DFT results

Q: What does ωB97X-D3(BJ) give for the gas-phase proton-transfer reaction ScBr3 + H2O2 → Sc(OOH)Br2 + HBr?
A: The first reactant's reacting Sc–Br bond length is 2.41 Å, the Mayer bond order in reactant 1 of the Sc–Br bond involved in the reaction is 1.12, the Hirshfeld charge of Sc in the first reactant is 0.59 e, the length of the reacting H–O bond in the second reactant is 0.97 Å and the Mayer bond index for the H-O bond that reacts in the second reactant is 0.98.

Task: estimate the r2SCAN result for Mo at the coincidence interface of Rh(111) with Si-terminated 3C-SiC(111) (substituting on the most open Rh site, one solute atom per 0.75 nm², matched at 4:3 surface cells, rotated by 30°, SiC strained by 0.7% and 0.7%) (remark: not checked against measurements; an idealized interface, with no sites tried inside the SiC).
Answer: segregation energy relative to a substitutional site in bulk Rh (negative = favorable segregation) 1.13 eV

Task: estimate the r2SCAN ΔSCF on r2SCAN+rVV10 geometries result for an N atom (in C6H18N3Sn; bonded to 2 C and Sn) of reacted Sn(NMe2)4 (split into C6H18N3Sn (on Ge) and C2H6N (on Ge)) on pristine p(2×2)-reconstructed Ge(100) with buckled dimers (coverage 0.78 per nm²) (remark: its lab check passed, but had no case like this; other products may be lower).
Answer: N 1s binding energy (referenced to the vacuum level of the adsorbate-free surface, calibrated to one measured line) 402.63 eV

Task: estimate the r2SCAN ΔSCF on HSE06 geometries result for an Al atom (bonded to 5 O at 1.79 to 2.05 Å; 2.1 Å from the defect's centre; 2.0 Å into the amorphous Al2O3 from the interface) at an O vacancy (charge +2; 2.8 Å into the amorphous Al2O3 from the interface) in a stack of (001)Si/Al2O3 structure (remark: atoms' shifts narrowly missed their lab check; one small model of the interface; includes a wider rearrangement of the stack; a final state kept from drawing electrons into an empty level; the frozen core made Al's shifts 12% off in test molecules).
Answer: Al 2p binding energy shift relative to the average inside the defect-free amorphous Al2O3 1.00 eV

Q: What does PBEsol give for the band of the O-H stretch of weakly hydrogen-bonded OH bonded to Si (one mode per cell) at the reacting site after the step O-H* + Ru(EtCp)(dmpd) → O-Ru(dmpd)* + EtCpH (dmpd = 2,4-dimethylpentadienyl) on α-cristobalite SiO2(101) with 4.9 single silanols per nm² (1.6 nm² cell) (remark: such values missed their lab check in r2SCAN+rVV10; the product may have lower forms)?
A: The harmonic frequency is 3187 1/cm.

Task: estimate the HSE06 result for a cobalt interstitial in inverse spinel Zn2SnO4 (P4122) (remark: a lower state may be missing; less sure for a partly filled d or f shell; the host's gap may be too narrow; the guest may have taken a host atom's site; this method missed its lab check).
Answer: (+3/+2) defect level above the top of the valence band 1.35 eV and (+3/+2) defect level below the bottom of the conduction band 1.96 eV

Task: estimate the DD-PBE0 result for interstitial Cl in amorphous Ga2O3 (Fermi level at the conduction band minimum, against ½Cl2) (remark: a learned potential made the glass; not checked against measurements).
Answer: SD of E_form over sites (charge state -1) 0.37 eV

Task: estimate the harmonic transition-state theory on r2SCAN+rVV10//rev-vdW-DF2 result for the dissociation of adsorbed SiH4 into adsorbed SiH3 and H on the Cl-covered, Si-terminated CoSi2(111) surface (9.9 Cl nm⁻²) (1.12 nm² cell) (remark: the same calculation in rev-vdW-DF2 missed its lab check on clean surfaces' barriers; the layer has a lower arrangement that the search missed; the surface itself rearranges; the layer rearranges into a higher form than its reference, and a lower one may exist; may include a further rebuilding of the surface).
Answer: log10(sr) at 300 °C, with sr the reactive sticking coefficient without blocking by the layer -18.9

Q: What does HSE06 give for the carbon–cobalt complex (C_{Si}–Co_{i}) in diamond cubic Si (in its lowest form at each charge) (remark: the pair may not be bound)?
A: The Fermi level above EV at which the stable charge state changes between +1 and 0, for a hydrostatic volume change of -1.5% is 0.490 eV, the Fermi level above EV at which the stable charge state changes between +1 and 0, for a hydrostatic volume change of +1.5% is 0.574 eV, the Ev-referenced +1/0 charge-state transition energy at -2% biaxial strain in the (001) plane, most favourable orientation is 0.247 eV, the Ev-referenced +1/0 charge-state transition energy at +2% biaxial strain in the (001) plane, most favourable orientation is 0.377 eV, the CTL (+1/0) from the valence band edge at -1% strain, [110] uniaxial loading, most favourable orientation is 0.396 eV and the CTL (+1/0) from the valence band edge at +1% strain, [110] uniaxial loading, most favourable orientation is 0.495 eV.

Task: estimate the ωB97M-V/SMD//B3LYP-D4 result for bond-breaking attack by aqueous OH⁻, with N(CH3)4⁺ present, on the Si–O bond of the low-k SiOCH model cluster Si(OSiH3)(CH3)2–OSiH3 (3 further explicit waters, etchant at 1 mol/L, its parts already together, associative path) (remark: this method missed its lab check; the change with temperature is unreliable).
Answer: activation free energy at 80 °C (largest rise from the reactants or any earlier minimum) 69.0 kJ/mol and per-bond log10 TST rate (rate in s⁻¹) for 1 M preassociated etchant at T = 80 °C 2.7

Task: estimate the detailed balance with unit sticking on r2SCAN+rVV10//rev-vdW-DF2 result for Al(iPr-amd)I2 on the Al-terminated Ni2Al3(10-11) surface (iPr-amd: N,N'-diisopropylacetamidinate) (remark: the same calculation in rev-vdW-DF2 missed its lab check on binding energies; some starts fell apart, so it may be short-lived).
Answer: log10(kd/s⁻¹) for desorption at 200 °C -2.0, log10(kd/s⁻¹) for desorption at 300 °C 1.9 and log10(kd/s⁻¹) for desorption at 400 °C 4.7

Task: estimate the r2SCAN result for interstitial boron (B_{i}) diffusion in TiAlN2 (I41/amd) (on the way B takes a site of N and pushes that atom out, at the highest saddle for diffusion in three dimensions, B next to 2 N and 1 Al).
Answer: lower vibrational energy ħω of B perpendicular to the migration path (host atoms fixed) 53 meV and higher B vibrational frequency ħω normal to the jump path in a rigid host lattice 125 meV

Task: estimate the LAK on r2SCAN geometries result for a Zn atom (bonded to 4 O; 3.72 Å from the defect) at interstitial H (charge -1; as H on metal; nearest metals Zn at 1.6 Å, Zn at 1.9 Å, In at 2.2 Å, Zn at 3.0 Å and In at 3.4 Å) in non-crystalline In-Zn oxide of metal composition In:Zn = 1:2 (remark: such values missed their lab check; a learned potential made the glass; usually not the lowest form at this charge).
Answer: ⁶⁷Zn quadrupolar coupling constant C_Q 22.3 MHz

Task: estimate the r2SCAN result for P trapped at a vacancy of Si in TiSi (Pnma) (P next to 2 Si and 7 Ti) (remark: rough, from a coarse k-mesh).
Answer: relaxation volume -2.4 Å3

Task: estimate the HSE06//r2SCAN+rVV10 result for the reaction Cl(g) → Cl(surface) on bare In0.5Ga0.5As(110) following chlorine adsorption, 5.5 × 10¹⁴ cm⁻² Cl added (1.46 nm² cell) (remark: r2SCAN+rVV10 missed its lab check on metals; a rebuilt layer, which a real surface needn't reach; the alloy is an ordered stand-in).
Answer: mean differential reaction energy over the range from zero to this coverage -3.03 eV

Q: What does rev-vdW-DF2//r2SCAN+rVV10 give for the reaction I(g) → I(surface) on initially bare Rh(111), after adsorbing 1.3 I per nm² (0.75 nm² cell) (remark: r2SCAN+rVV10 missed its lab check; its electronic state is in doubt; r2SCAN+rVV10's magnetism here may be an artefact)?
A: The mean differential reaction energy over the range from zero to this coverage is -3.38 eV.